We ran scalar-relativistic r²SCAN on a free pair of neutral selenium and tellurium atoms (different orbitals for different spins, lowest state found) and found that its twice the total spin projection (2S_z) at 0.3 Å is 2, its twice the total spin projection (2S_z) at 0.45 Å is 4, its twice the total spin projection (2S_z) at 0.5 Å is 4, its twice the total spin projection (2S_z) at 0.6 Å is 4, its twice the total spin projection (2S_z) at 0.7 Å is 2 and its twice the total spin projection (2S_z) at 0.8 Å is 2.